Simulation summary

optB88-vdW run on Cd3ZnTeSe3 (space group Cm) (remark: doubtful: it includes the strain energy of another functional's geometry) finished: energy of mixing from Cd3ZnTe4 and Cd3ZnSe4 in the I-42m structure = 7.428 meV/atom